Simulation summary

| Crystal | Space group | Case | Method | Computed band gap [eV] |
|---|---|---|---|---|
| Mg2SeI2 | R-3m | sheet, 3 layers | r2SCAN+rVV10 | 3.18 |